Computed values

Q: What does DFT-r2SCAN give for FeCo₂ [I4/mmm]?
A: The largest atomic moment is 2.99 μB, the magnetisation is 2.26 T, the size of the spin polarisation at Fermi level is 58 % and the lead of parallel spins over the best other order is 239 meV per magnetic atom.